Simulation summary

When a Ru(Cu) center in ilmenite-type CuVO3 [R-3] (1 in 8) is calculated with r²SCAN, the net spin magnetization integrated over the cell is 1 μ_B and the maximum atom-resolved spin moment is 0.531 μ_B.

When a S(Sb) center in LiMnSb [P4/nmm] (1 in 8) is calculated with SOGGA (remark: doubtful), the net spin magnetization integrated over the cell is 0.002 μ_B and the maximum atom-resolved spin moment is 3.852 μ_B.

We ran HSE06 on a Ge(Mn) center (5-fold site) in trimanganese dinitride (Mn3N2) [P4/mmm] (1 in 24) and found that its net spin magnetization integrated over the cell is 3.741 μ_B and its maximum atom-resolved spin moment is 4.034 μ_B.

When a Bi(Te) center (next to 6 Li and 3 Na) in NaLiTe [P-62m] (11.1% Bi) is calculated with r2SCAN+D4, the net spin magnetization integrated over the cell is 1 μ_B and the maximum atom-resolved spin moment is 0.347 μ_B.

We ran PBEsol on a neutral v(Al) center (site 2 of 3) in In2Al3N5 [R3m] (40-atom cell) (remark: doubtful: the cell isn't fully relaxed) and found that its net spin magnetization integrated over the cell is 2.668 μ_B and its maximum atom-resolved spin moment is 0.492 μ_B.

When N substituting for O (3-fold site) in Rb2H2SeO2Cl4 [Cmc21] (1 in 8) is calculated with r2SCANh, the net spin magnetization integrated over the cell is 1 μ_B.

When a Ti(Sc) center in Sc2S2Se [Immm] (1 in 18) is calculated with r²SCAN, the net spin magnetization integrated over the cell is 1 μ_B and the maximum atom-resolved spin moment is 0.806 μ_B.

When a Nb(Al) center in gamma′-trinickel aluminide (1 in 8) is calculated with r²SCAN (remark: doubtful), the net spin magnetization integrated over the cell is 5.33 μ_B.

When a Pt(Ni) center in ilmenite nickel titanium trioxide [R-3] (1 in 8) is calculated with PBEsol (remark: not the ground state), the net spin magnetization integrated over the cell is 14 μ_B and the maximum atom-resolved spin moment is 1.496 μ_B.

We ran r²SCAN on a P(S) center (site 2 of 3) in orthorhombic lanthanum disulphide (1 in 32) (remark: doubtful: the moment doesn't fit the electron count, so bands are partly filled on this k-mesh) and found that its net spin magnetization integrated over the cell is 0.577 μ_B and its maximum atom-resolved spin moment is 0.215 μ_B.

When an I(Te) center (next to 1 Cd and 3 Mg) in Mg3Cd3S4Te2 [P3m1] (1 in 8) is calculated with AK13 (remark: doubtful: the moment doesn't fit the electron count, so bands are partly filled on this k-mesh), the net spin magnetization integrated over the cell is 0.575 μ_B and the maximum atom-resolved spin moment is 0.048 μ_B.

We ran r²SCAN on La substituting for Hf in Hf2TiGeO8 [P2/m] (1 in 4) and found that its net spin magnetization integrated over the cell is 1 μ_B and its maximum atom-resolved spin moment is 0.844 μ_B.

When a neutral Co vacancy in Cs2Pd2CoS4 [Fmmm] (36-atom cell) is calculated with PBEsol, the net spin magnetization integrated over the cell is 5 μ_B and the maximum atom-resolved spin moment is 1.176 μ_B.

We ran MS-PBEl on a neutral Lu vacancy in LuVNO [P4/mmm] (32-atom cell) and found that its net spin magnetization integrated over the cell is 3 μ_B and its maximum atom-resolved spin moment is 2.459 μ_B.

We ran rev-vdW-DF2 on a Sb(Pt) center (next to 6 S) in a sheet of Pt3SeS5 (1 in 9) and found that its net spin magnetization integrated over the cell is 0.997 μ_B and its maximum atom-resolved spin moment is 0.102 μ_B.

We ran r²SCAN on a neutral B(Mn) center in TaMnB4 [P6/mmm] (48-atom cell) (remark: doubtful) and found that its net spin magnetization integrated over the cell is 0.944 μ_B.

We ran TASK on vanadium incorporated on the In sublattice in corundum-type diindium trioxide (1 in 16) and found that its net spin magnetization integrated over the cell is 2 μ_B and its maximum atom-resolved spin moment is 1.976 μ_B.

We ran r²SCAN on Al substituting for Ge in BaB2GeO6 [R-3] (1 in 7) and found that its net spin magnetization integrated over the cell is 1 μ_B and its maximum atom-resolved spin moment is 0.080 μ_B.

We ran PBEsol on a Co(Ru) center in FeSi-type RuGe (1 in 16) and found that its net spin magnetization integrated over the cell is 1 μ_B and its maximum atom-resolved spin moment is 0.815 μ_B.

When a neutral La-on-Fe antisite in La2FeAlO6 [R-3] (40-atom cell) is calculated with MS2 (remark: not the ground state), the net spin magnetization integrated over the cell is 3 μ_B and the maximum atom-resolved spin moment is 0.946 μ_B.

When a neutral Cu-on-Sr antisite in SrCuBiS3 [Cmcm] (36-atom cell) is calculated with PBEsol, the net spin magnetization integrated over the cell is 1 μ_B and the maximum atom-resolved spin moment is 0.258 μ_B.

When a N(O) center (2-fold site) in BaFe2B2O7 [R32] (1 in 28) is calculated with r²SCAN (remark: not the ground state; doubtful), the net spin magnetization integrated over the cell is 39 μ_B.

We ran LDA on Ni substituting for Au in AuI [Fddd] (1 in 16) and found that its net spin magnetization integrated over the cell is 1 μ_B and its maximum atom-resolved spin moment is 0.789 μ_B.

When Au substituting for Mg in MgC2 [P42/mnm] (12.5% Au) is calculated with r²SCAN, the net spin magnetization integrated over the cell is 1 μ_B and the maximum atom-resolved spin moment is 0.361 μ_B.

When a Ge(In) center in thortveitite-type indium pyrosilicate (1 in 6) is calculated with PBEsol, the net spin magnetization integrated over the cell is 0.926 μ_B and the maximum atom-resolved spin moment is 0.239 μ_B.

When an Y(Ta) center in ditantalum pentoxide (Ta2O5) [Pmmn] (12.5% Y) is calculated with PBEsol (remark: doubtful: the moment doesn't fit the electron count, so bands are partly filled on this k-mesh), the net spin magnetization integrated over the cell is 0.875 μ_B and the maximum atom-resolved spin moment is 0.455 μ_B.

When a neutral v(Ga) center (site 3 of 3) in Ga2AlN3 [P-4m2] (48-atom cell) is calculated with r²SCAN, the net spin magnetization integrated over the cell is 3 μ_B and the maximum atom-resolved spin moment is 0.558 μ_B.

We ran r2SCAN+rVV10 on a P(S) center in Ag2MnGeS4 [I-4] (1 in 16) and found that its net spin magnetization integrated over the cell is 1 μ_B and its maximum atom-resolved spin moment is 4.276 μ_B.

When a neutral v(U) center in NaCl-type uranium monoantimonide (32-atom cell) is calculated with optPBE-vdW (remark: doubtful), the net spin magnetization integrated over the cell is 38.38 μ_B.

We ran r²SCAN on a neutral Li interstitial in RbMgBO3 [P213] (24-atom cell) and found that its net spin magnetization integrated over the cell is 1 μ_B and its maximum atom-resolved spin moment is 0.099 μ_B.

When a H(O) center (4-fold site) in monoclinic gadolinium orthoniobate (6.25% H) is calculated with r²SCAN, the net spin magnetization integrated over the cell is 29 μ_B and the maximum atom-resolved spin moment is 6.934 μ_B.

We ran r²SCAN on Ga7CoN8 [P4/mmm] (far pair) (remark: doubtful: the run may have ended in a false, metastable or unconverged electronic or spin state) and found that its net spin magnetization integrated over the cell is 4.007 μ_B, its maximum atom-resolved spin moment is 1.945 μ_B and its pairwise interaction energy ΔE_int (positive = repulsive) is 1.058 eV.